r2SCAN gives CuNi2AuIn2 (space group Cmmm) a volume of 17.2 Å³/atom. SOGGA gives BaLiPt (space group P4/nmm) (remark: without LO-TO splitting) a highest zone-center phonon of 368 cm-1. HSE06+D3 gives C7H7NO3Se (space group P-1) a density of 1.974 g/cm³, a mean distance to the nearest neighbour of 1.198 Å, a lattice constant a of 6.275 Å, a lattice constant b of 7.700 Å, a lattice constant c of 8.114 Å and a mean distance from the Se site to its first shell of neighbours of 1.664 Å. r2SCAN predicts that BaFeCoP2 (space group I-4m2) has a lattice constant a of 3.740 Å, a lattice constant c of 12.59 Å, a density of 5.920 g/cm³ and a mean distance to the nearest neighbour of 2.414 Å. PET-OMat-S (machine-learned potential) gives MgZn2SSe2 (space group Cmc21) (remark: without LO-TO splitting) a highest zone-center phonon of 326 cm-1. HSE06 predicts that Mg2C3 (space group C2/m) has a computed smallest direct gap of 3.132 eV. r2SCAN predicts that TiMoPd4 (space group C2/m) has a volume of 14.9 Å³/atom. r2SCAN predicts that Ba2CuO3 (space group Immm) (under uniaxial strain of +2.4% in the [010] direction) has a lattice constant a of 3.772 Å, a lattice constant b of 4.214 Å, a lattice constant c of 12.99 Å, a density of 6.212 g/cm³, a mean distance to the nearest neighbour of 2.195 Å and a shortest distance from Cu to its first shell of neighbours of 1.906 Å. r2SCAN predicts that CoNi3 (space group I4/mmm) (on the lattice of PtNi3) has a bulk modulus of 101 GPa. PET-OMat-S (machine-learned potential) predicts that InRuGa (space group Cmcm) (remark: without LO-TO splitting) has a highest zone-center phonon of 235 cm-1. r2SCAN gives SrCaFeGeO6 (space group F-43m) a magnetic moment of 0.40 μB/atom. LDA predicts that VCoSb (space group F-43m) (spins up-up-down-down) has a computed band gap of 0.00 eV.